Ni21Er2B6 (Fm-3m)
functional: r²SCAN
mass density: 9.23 g/cm³
decomposition energy (negative if stable): 0 meV/atom
DOS at EF: 0.51 per eV per atom

GdK3I3Cl3 (R3)
functional: an estimate of Ce³⁺'s light (r2SCAN+U ΔSCF and a learned potential's force constants, scaled to measurement)
estimated Eem (Ce³⁺, 5d→4f): 3.39 eV

BaB4Se7 (Pmn2_1)
functional: r²SCAN
total magnetic moment per atom: 0.00 Bohr magnetons per atom

BiRhCa (Pnma)
functional: r²SCAN
mass density: 8.43 g/cm³
decomposition energy (negative if stable): 21 meV/atom
cohesive energy (E_coh): 3.92 eV/atom
DOS at EF: 0.51 per eV per atom

Na5TlF8 (Immm), (101) surface
functional: r2SCAN+rVV10
IE (semilocal DFT): 6.46 eV
EA (semi-local DFT): 2.40 eV

Nb3K2F9 (C2/m)
functional: HSE
theoretical band gap: 2.23 eV

In5La3O12 (Ia-3d)
functional: HSE
theoretical minimum direct band gap: 3.71 eV
theoretical band gap with SOC: 3.70 eV
mass density: 6.61 g/cm³
decomposition energy (negative if stable): 27 meV/atom

AgHoS2 (P3m1)
functional: r2SCAN+rVV10
remark: 4f moments left out
total magnetic moment per atom: 0.00 Bohr magnetons per atom

Fe5Al8 (I-43m), (100) surface, slab: large
functional: r²SCAN
r²SCAN ΔE_ads(H): -0.33 eV
energy of adsorption of CH3 (r²SCAN meta-GGA): 0.10 eV
ΔE(H*) − ΔE(CH3*) computed with r2SCAN: -0.44 eV

CuPtLa2 (Pmc2_1)
functional: r²SCAN
bulk elastic modulus: 70 GPa

Sr3PbZr4As8O32 (C2), (10-1) surface
functional: GGA-PBEsol
γ_surf: 0.51 J/m²

KCs2Sb2Br9 (P-3m1)
functional: r2SCAN+rVV10
degree of flatness of the equilibrium particle shape: 1

GaCdSbTe (R3m), Ga_{i} center
functional: a hydrogen-like model (on r2SCAN+rVV10's band mass)
remark: a hydrogen-like estimate
donor level below the CBM: 0.00 eV
ionisation energy of the defect's deepest level with respect to the closer band edge: 0.00 eV

AlV4SiC2 (P-6m2)
functional: r²SCAN
mass density: 5.10 g/cm³
decomposition energy (negative if stable): 29 meV/atom
cohesive energy (E_coh): 5.85 eV/atom
DOS at EF: 0.45 per eV per atom

N3S3F3 (R-3), (11-20) surface
functional: r2SCAN+rVV10
γ_surf: 0.14 J/m²

Al2Pd5Si (Pbam)
functional: r2SCAN, harmonic
r2SCAN frequency of the lowest optical mode at Γ (negative values denote imaginary frequencies): 50 1/cm
r2SCAN maximum zone-center phonon frequency without the nonanalytic correction: 366 1/cm
lowest cell-doubling phonon frequency (r2SCAN, negative if imaginary): -23 1/cm
r2SCAN most negative phonon frequency (0 if no imaginary modes): -23 1/cm
highest r2SCAN phonon frequency: 371 1/cm

Bi2Si3O9 (P6_3/m), (0001) surface
functional: r2SCAN+rVV10
EA (semi-local DFT): 0.47 eV
IE (semilocal DFT): 4.68 eV

BeRh36Ni23La12 (P-6m2)
functional: GGA-PBEsol
mean atomic volume: 15.6 A^3/atom

Sc2OsCd (Fm-3m), (100) surface
functional: r²SCAN
γ_surf: 1.40 J/m²

orthorhombic GaLuO3
functional: r2SCAN+U
mean atomic volume: 10.7 A^3/atom

ScSbTe3 (R3m)
functional: r2SCAN+rVV10
mass density: 5.83 g/cm³
decomposition energy (negative if stable): 17 meV/atom
cohesive energy (E_coh): 3.65 eV/atom

Heusler GaMnCo2, (110) surface
functional: RPBE
remark: on (110), next to Co and Mn
dissociative chemisorption energy of H2O with fragments on neighbouring sites at the RPBE level: -0.69 eV

Al3ZnHf2 (R-3m), (02-21) surface
functional: r²SCAN
work function φ: 4.14 eV

Al3ZnSr2 (Cm)
functional: r²SCAN
enthalpy of formation: -0.29 eV/atom